clean Ru(0001), full inhibitor layer of CF3COOH (bound by CF3COOH → C2O2F3* + ½ H2), 1.57 nm² surface unit cell, packing density 6.3 molecules/nm² / r2SCAN+rVV10 / average length of the O–Ru bonds anchoring the molecules to the surface 2.09 Å / mean Bader charge summed over the atoms of a molecule's largest adsorbed fragment -0.59 e / dipole moment change per cell with respect to the uninhibited surface (positive end outward = positive) -0.93 e Å
adsorbed HCl on bare amorphous Al$_{2}$O$_{3}$, coverage 0.90 per nm², reacted: split into Cl (on Al) and H (on O), 1 Cl-H bond opened / rev-vdW-DF2//r2SCAN+rVV10 (remark: not checked against measurements; one small patch, and a learned potential made the glass; other products may be lower) / ΔE$_{ads}$, reactive, from the gas phase (exothermic < 0) -2.18 eV
InN (P63mc), inversion domain boundary of the type IDB* on (10-10), with 2×10²⁰ free holes per cm³ / LDA on r2SCAN geometries (remark: not checked against measurements) / fault energy per unit area 227 mJ/m²
yttrium-doped tetragonal HfO$_{2}$ (space group P42/nmc) with Y on 6.25% of its cation sites and compensating vacancies on 1.56% of its O sites, polar-phase (001) in-plane lattice, ε$_{∥}$ = -2%, this phase in its lowest-energy epitaxial orientation, single quasirandom Hf$_{30}$Y$_{2}$O$_{63}$ supercell / GGA-PBEsol (remark: not checked against measurements) / shortest lattice parameter of the pseudocubic cell 4.932 Å / intermediate edge length of the pseudocubic cell 5.110 Å / longest pseudocubic lattice parameter 5.136 Å
amorphous In-Ga-Zn oxide (In:Ga:Zn = 1:3:2), Ga atom (with a share of the trapped electrons; neighbours O at 1.89, 1.90 and 1.99 Å; nearest metal Ga at 2.45 Å; 3.46 Å from the defect) at interstitial H (charge -1; as a hydroxyl; nearest metals Ga at 2.4 Å, Zn at 2.7 Å, Ga at 2.9 Å, In at 3.1 Å and In at 3.2 Å) / LAK on r2SCAN geometries (remark: such values missed their lab check; a learned potential made the glass; metals trap two of the electrons, and in HSE06 such forms are almost never as stable as charge +1; includes a lasting rearrangement of the glass) / NQCC C_Q for Ga-71 32.3 MHz / electric field gradient asymmetry parameter 0.87
gas-phase reaction InMe2Cl → InMeCl + Me / a collision-limit estimate on r2SCAN-D4//PBE0-D3(BJ) (remark: not checked against measurements) / log10 of the upper limit to the high-pressure-limit rate constant (s⁻¹) at 200 °C -7.6 / log10 of the upper limit to the high-pressure-limit rate constant (s⁻¹) at 300 °C -3.1 / log10 of the upper limit to the high-pressure-limit rate constant (s⁻¹) at 400 °C 0.1
TiN(111), with a full layer of NH in the places of the next N, reaction N-TiCl3* + NH3 → N-TiCl2(NH2)* + HCl (co-reactant's ligand exchange; following N-H* + TiCl4 → N-TiCl3* + HCl; the grafted Ti is bonded to one N and two NH of the surface), 0.93 nm² supercell / r2SCAN+rVV10 (remark: not checked against measurements) / adsorption energy before reaction (negative if bound) -0.67 eV / E(separated products) − E(separated reactants) 1.11 eV / reaction energy at the most stable site found, from separated reactants to separated products 0.97 eV / reaction energy to the adsorbed product state, referenced to the separated reactants, before desorption 0.83 eV / energy of desorption of the gaseous product 0.28 eV
pair of neutral Be and Bi atoms in vacuum, lowest electronic state found, relative to the separated-atom limit / scalar-relativistic r2SCAN (remark: not checked against measurements; lacks spin-orbit coupling, which matters here) / interatomic potential at 0.8 Å 129.4 eV / interatomic potential at 0.9 Å 82.60 eV / interatomic potential at 1 Å 54.07 eV / interatomic potential at 1.1 Å 36.15 eV / interatomic potential at 1.2 Å 24.49 eV / interatomic potential at 1.3 Å 16.68 eV